[SCAN0] TiGaF5 (C2/c), La substituting for Ti, 1 in 4: theoretical gap between the highest occupied and lowest unoccupied levels = 1.760 eV, net spin magnetic moment per cell = 1 Bohr magnetons, largest single-site spin moment (m_max) = 0.857 Bohr magnetons
[GGA-PBEsol] monoclinic CoGaOs3 (No. 8): V/N = 13 Å³ per atom
[HSE] tetragonal AlBeInSe4 (No. 82), neutral V(Be), supercell of 56 atoms: theoretical width of the largest electronic gap close to EF = 1.517 eV, theoretical gap between the highest occupied and lowest unoccupied levels = 1.517 eV
[GGA-PBEsol] rhombohedral Cu4P2Sc (No. 166): formation energy per atom = -0.5 eV/atom
[SevenNet-0 (machine-learned potential)] orthorhombic ordered Cd0.75Hg0.25Te (No. 25), neutral Cd(Hg), supercell size: 32 atoms, reference: pure elements: energy of formation = -0.6 eV
[HISS] orthorhombic Au3BiSbSn (No. 63): DOS near EF (about ±0.4 eV) = 0.324 states/eV per atom
[rigid-ion Morse (force field)] monoclinic ordered ZnZr0.5Ti0.5SnO5 (No. 8): polycrystalline shear wave velocity = 3.655 km/s, θD^el = 519.5 K
[HSE] IrAl3 (P42/mnm), (100) surface, 13.1 Å film: workfunction = 4.4 eV
[PET-OMAD-S (machine-learned potential)] monoclinic ordered InP0.6Sb0.4 (No. 5) (remark: without LO-TO splitting): highest-frequency Γ mode without LO–TO splitting = 316 cm-1
[MACE-MPA-0 (machine-learned potential)] monoclinic Ag5Mg4PdPt2 (No. 8): arithmetic mean of the Voigt and Reuss shear moduli = 32.73 GPa, Young's modulus (Voigt–Reuss–Hill average) = 87.06 GPa, frequency of the highest optical mode at Γ in the computed cell = 243.8 cm-1, energy relative to the composition-weighted average of Mg2PtPd3 and Mg2PtAg3 in their Cmmm forms = -2.912 meV atom⁻¹, isotropic Poisson ratio (VRH) = 0.330, longitudinal acoustic velocity (polycrystalline average) = 3.766 km/s
[DFT-LDA] hexagonal CNTaW (No. 187), neutral V(W) (next to 6 C), supercell size: 32 atoms, reference: pure elements (remark: doubtful: it includes the strain energy of another functional's geometry): energy of formation = 7.0 eV
[HISS] CaZrO3, (010) film, about 10 Å thick (on the ordered crystal's own axes): E_vac − E_CBM = 1.1 eV